First-principles data

crystal, system, method, remark, result
bare Cu2O(111), "reaction TiCl4 → TiCl3* + Cl* (dissociative adsorption), 1.24 nm² cell", r2SCAN+rVV10, other bonds change too, new Ti-O bond length in the product 1.76 angstrom; new Cl-Cu bond length in the product 2.08 angstrom
"hydroxylated anatase TiO2(001), with 4.7 terminal OH per nm²", "reaction OH* + H2O2 → OOH* + H2O (surface group's replacement), 1.28 nm² cell", r2SCAN+rVV10, -, length of the newly formed Ti-O bond in the product 1.87 angstrom
"TiN(111), with a full layer of O in the places of the next N, and H on one O in three", "reaction O-H* + TiCl4 → O-TiCl3* + HCl (first ligand exchange), 0.93 nm² cell", r2SCAN+rVV10, a structure isn't fully relaxed, length of the newly formed Ti-O bond in the product 1.85 angstrom